{"compound": "SrNiTeO6", "space_group": "P312", "system": "neutral Sr interstitial, 27-atom cell, from the pure elements", "method": "PBEsol", "formation energy [eV]": -2.3}
{"compound": "MgZn3Sn2O8", "space_group": "Imm2", "system": "neutral Zn vacancy (6-fold site), 28-atom cell, from the pure elements", "method": "HSE06", "remark": "doubtful: it includes the strain energy of another functional's geometry", "formation energy [eV]": 6.7}